Formula  System  Functional  Remark  O-Mg bond distance [angstrom]  Surface–adsorbate O–Si bond length [angstrom]
bare MgO(100)  surface O atom (bonded to 4 Mg, and to Si of the adsorbate; 0.5 Å above the adsorbate-free surface's top heavy atom) beside intact adsorbed SiCl4, coverage 0.71 per nm²  r2SCAN+rVV10  a bond of the surface opens  2.29  1.65